Task: estimate the PET-OMat-S (machine-learned potential) result for trigonal PdAu$_2$In$_2$ (P-3m1).
Answer: formation enthalpy -0.2 eV/atom